Calculations on Bi substituting for W in Ta3WN4 (P-6m2) (1 in 4) with SCAN yield a density of states within about 0.4 eV of the Fermi level of 0.116 states/eV per atom.
Calculations on monoclinic Nb6C5 (C2/m, no. 12) with AM05 yield a density of states within about 0.4 eV of the Fermi level of 0.341 states/eV per atom.